PBEsol predicts that K8Te3Se in Pm-3m has an electron band mass of 0.30 m₀.
rev-vdW-DF2 gives Al2GaN3 in I4/mmm (on the lattice of Sc2GaN3) (remark: doubtful) an electron band mass of 0.35 m₀.
r2SCAN+D4 gives AlGa2N3 in Imm2 an electron band mass of 0.23 m₀.
PBEsol predicts that Li2ZrN2 in P-3m1 (-1.6% biaxial strain in the (0001) plane) has an electron band mass of 0.63 m₀.
PBEsol gives PbF2 in Fm-3m an electron band mass of 0.68 m₀.
PBE+U gives Al2LaCu3O6 in C2/m an electron band mass of 0.54 m₀.
PBEsol predicts that rock-salt CsF in Fm-3m (at 2 GPa) has an electron band mass of 0.57 m₀.
PBEsol predicts that InAl2Cu3O6 in C2/m has an electron band mass of 0.59 m₀.
LDA predicts that half-Heusler CoZrAs has an electron band mass of 2.31 m₀.
LDA gives ScInN2 in R-3m an electron band mass of 0.69 m₀.
GLLB-SC gives Al2GaAs3 in I-4m2 an electron band mass of 0.14 m₀.
PBE+D3 predicts that 2H-SnS2 in P-3m1 (ε_biax = -1.5% in the (0001) plane) has an electron band mass of 0.42 m₀.
PBEsol gives HgZn2SSe2 in I-4m2 an electron band mass of 0.05 m₀.
GLLB-SC gives RbBiS2 in R-3m an electron band mass of 0.31 m₀.
LDA gives CdCl2-type CdBr2 in R-3m an electron band mass of 0.23 m₀.
SCAN gives K2PdBr4 in P4/mmm (+1% uniaxial strain along [001]) an electron band mass of 0.78 m₀.